Computed values

Formula; Space group; System; Functional; Remark; Result; experimental value
CuZn4AlS6; C2; (101) surface, slab: large; the study of adsorption in HSE06+D4 (starting from r2SCAN's structures); -; E_ads of CO (HSE06+D4) -0.84 eV; -
Al2Th; I41/amd, tetragonal; (1 1 0) facet; DFT (r2SCAN); -; surface energy γ 1.43 J/m^2; -
La2SiO4Te; Pbcm; Ca on La's site; the study of a defect (r2SCAN, against HSE06's band edges, with one trapped carrier's self-interaction removed); -; "formation energy of the defect with the Fermi level at mid-gap, under growth conditions that favour it -0.56 eV; peak position of the acceptor luminescence band 1.88 eV"; -
BaSi4O9; Pbcm; -; DFT (r2SCAN); -; magnetic moment 0.00 Bohr magnetons per atom; -
CdCu2GeTeSe3; Cm, monoclinic; (1 0 0) facet; r2SCAN+rVV10; may be polar; surface energy γ 0.57 J/m^2; -
SnLa; I41/amd, tetragonal; -; DFT (r2SCAN); -; ΔH_f -0.90 eV per atom; -
Zr2Sc4YCsN8; R-3m, rhombohedral; -; DFT (r2SCAN); -; K_0 167 GPa; -
GaRbSe2; I4/mcm, tetragonal; -; hybrid DFT (HSE06); -; "calculated lowest direct bandgap 3.24 eV; calculated band gap including spin-orbit coupling 3.02 eV; mass per unit volume 4.49 g/cm3; energy above the lowest-energy combination of other phases 53 meV/atom"; -
Mg2NiS2O6F8; C2/m; -; r2SCAN+rVV10; -; ΔH_f -2.19 eV per atom; -
In3KTe5; P213, cubic; -; r2SCAN+rVV10; -; magnetic moment 0.00 Bohr magnetons per atom; -
V4TlSe5S3; Cm, monoclinic; -; DFT (r2SCAN); -; K_0 27 GPa; -
UAcGdO6; P21/m, monoclinic; -; DFT (r2SCAN); -; mean atomic volume 14.4 Å³ per atom; -
Li4CaSi2S2; P-3m1; (01-12) surface; DFT (r2SCAN); may be polar; surface energy γ 0.72 J/m^2; -
HgPbS2; R-3m, rhombohedral; -; r2SCAN+rVV10; -; ΔH_f -0.37 eV per atom; -
Ga2CoK; Cmme, orthorhombic; -; DFT (r2SCAN); -; magnetic moment 0.00 Bohr magnetons per atom; -
Ru3Zr10N6; I4/mmm, tetragonal; -; DFT (r2SCAN); -; mean atomic volume 14.3 Å³ per atom; -
CdLu2Se4; Pnma, orthorhombic; (1 2 1) facet; r2SCAN+rVV10; -; surface energy γ 0.77 J/m^2; -
In3GaN4; Cm; (010) surface; r2SCAN+rVV10; -; VBM depth below vacuum 5.53 eV; -
ScNi2Sr2O4Cl2F; Cmcm, orthorhombic; -; r2SCAN+rVV10; or more; "heaviest principal electron mass 50 m_e; hole effective mass in the heaviest direction 50 m_e"; -
MoNb5Na6OF35; P1, triclinic; -; optB86b-vdW; -; mean atomic volume 14.4 Å³ per atom; -
ordered Ni4Ga0.5Al0.5; R-3m, rhombohedral; double counting: fixed, kelvin: 600; r2SCAN+DMFT at 600 K with a fixed double counting, paramagnetic; -; paramagnetic DMFT band gap 0.0 eV; -
Ca3NF3; Pm-3m, cubic; -; r2SCAN+rVV10; -; "modulus of rigidity 58 GPa; E 142 GPa"; -
CdI2-type SiS2; P-3m1, trigonal; -; optB86b-vdW; -; magnetic moment 0.00 Bohr magnetons per atom; -
BiRe2O6; C2/c; -; r2SCAN+rVV10; -; "mass per unit volume 10.38 g/cm3; energy above the lowest-energy combination of other phases -14 meV/atom; cohesive energy 5.62 eV per atom; DOS at the Fermi level 0.25 per eV per atom"; -
fluorite-type CoSi2; -; -; the RPA on formation and cohesion (on r2SCAN's orbitals); from ferromagnetic hcp Co; RPA-calculated E_form -0.32 eV per atom; formation enthalpy = -24.6 kcal/mol (298 K)
Ga3O4F; Pnnm, orthorhombic; -; DFT (r2SCAN); -; mean atomic volume 13.0 Å³ per atom; -
OsMg17S18; Pmmm, orthorhombic; -; hybrid DFT (HSE06); -; calculated band-gap energy 1.91 eV; -
GaFe3B; C2/m, monoclinic; -; DFT (r2SCAN); -; mean atomic volume 11.0 Å³ per atom; -
SbTe2F6; P-1; -; G0W0@r2SCAN (with r2SCAN's spin-orbit coupling added); -; "calculated direct bandgap E_g,dir (G0W0 with SOC) 2.58 eV; calculated minimum direct gap minus fundamental gap from G0W0 with spin-orbit coupling 0.30 eV"; -
Rb2WO4; I4/mmm; -; DFT (r2SCAN); -; ΔH_f -2.23 eV per atom; -
ThY3N4; Pm-3m, cubic; -; DFT (r2SCAN); -; "modulus of rigidity 114 GPa; E 280 GPa"; -
CdAl4As4Te; I-4; -; r2SCAN+rVV10; -; K_0 67 GPa; -